Simulation summary

formula  symmetry  case  method  remark  result
H-passivated Si(111) (one H per top-layer Si)  -  recoil ejection of Si from the surface, kick along the outward normal to the Si atom, which has 4 Si-Si bonds to the surface and lies 2.26 Å below the highest atom, 1.15 nm² cell at 0 K  PBEsol on r²SCAN geometries  the same calculation in r2SCAN missed its lab check on differences between elements' cohesive energies  frozen-atom removal energy (to take neutral Si far away with every atom frozen) 9.24 eV
HfZrO4  No. 7  C(O)–Si(Hf) center, polar orthorhombic phase, Hf and Zr in alternate (001) planes, charge +4, at a 4-fold site of O, C1 symmetry, atom: the defect's Si, with 4 O, 1 C and 1 Zr as neighbours  DFT (r2SCAN)  -  single-atom (Einstein) wavenumber (stiffest axis, with all other atoms held) 676 cm-1; single-atom (Einstein) wavenumber (middle axis, with all other atoms held) 624 cm-1; single-atom (Einstein) wavenumber (softest axis, with all other atoms held) 445 cm-1